First-principles data

According to PET-OMAD-S (machine-learned potential), MgHg$_2$Zn$_2$Se$_5$ (I$\bar{4}$m2) has an E$_{form}$ of -0.58 eV atom⁻¹.

According to HSE06+D3(BJ), TaW$_3$SSe$_7$ (P3m1) (ε_[11$\bar{2}$0] = -1.5%, uniaxial) has a theoretical E$_{gap}$ of 0.00 eV.

At the HSE06@PBE level, MoWO6 (P4mm) (-1% biaxial strain in the (001) plane) shows a theoretical E$_{gap}$ of 1.80 eV.

According to HSE06 hybrid DFT, Pb4S3Te (C2/c) has a theoretical E$_{gap}$ of 0.80 eV.